1. one Rh atom on free-standing monolayer h-BN with a 21.8° tilt boundary of pentagons and heptagons, with N-N bonds, where it lands from above: r2SCAN+rVV10 (remark: this method missed its lab check) z coordinate relative to the sheet's mid-plane 1.96 angstrom
2. single Na atom on S-deficient freestanding monolayer 1H-TaS$_{2}$, one S atom removed from the top surface, at the site where it settles coming from above: rev-vdW-DF2 (remark: the same calculation in r2SCAN+rVV10 missed its lab check) z coordinate relative to the sheet's mid-plane 3.03 angstrom